Q: What does ωB97X-D3(BJ) give for gaseous Mg(NCO)2 (name: bis(isocyanato)magnesium)?
A: The Hirshfeld charge on the Mg atom is 0.89 e and the Hirshfeld charge on each isocyanato ligand is -0.45 e.

Q: What does ωB97X-D3(BJ) give for gaseous MgMe (name: methylmagnesium)?
A: The Hirshfeld charge on the Mg atom is 0.32 e, the Hirshfeld charge on the methyl ligand is -0.32 e, the Hirshfeld spin population on the Mg atom is 0.83 and the Hirshfeld spin population on the methyl ligand is 0.16.

Q: What does ωB97X-D3(BJ) give for gaseous Mg(CF3)2⁺ (doublet, rearranged, cation of: bis(trifluoromethyl)magnesium)?
A: The Hirshfeld charge on the Mg atom is 0.95 e and the Hirshfeld spin population on the Mg atom is 0.01.

Task: estimate the ωB97X-D3(BJ) result for gaseous MgCl(NH2) (name: amidochloromagnesium).
Answer: Hirshfeld charge on the Mg atom 0.71 e, Hirshfeld charge on the Cl atom -0.37 e and Hirshfeld charge on the amido ligand -0.34 e